NiCr11S16 (C2/m) was studied in DFT-r2SCAN, where its states at the Fermi level equals 0.22 per eV per atom.
Within DFT-r2SCAN, Sr2Pt2Cu (Immm) is found to have a states at the Fermi level of 0.31 per eV per atom.
Within DFT-r2SCAN, Mg2Ag5Zn (Pbam) is found to have a states at the Fermi level of 0.26 per eV per atom.
Within DFT-r2SCAN, Ca2PdAl3 (R-3m) is found to have a states at the Fermi level of 0.47 per eV per atom.
Rh4Sn3Sb (Pm) was studied in DFT-r2SCAN, where its states at the Fermi level equals 0.46 per eV per atom.
Within DFT-r2SCAN, FeCo2B (Pnma) is found to have a states at the Fermi level of 0.59 per eV per atom.
Within DFT-r2SCAN, IrZn13 (C2/m) is found to have a states at the Fermi level of 0.20 per eV per atom.
Rh5PdAl4 (P4/mmm) was studied in DFT-r2SCAN, where its states at the Fermi level equals 0.48 per eV per atom.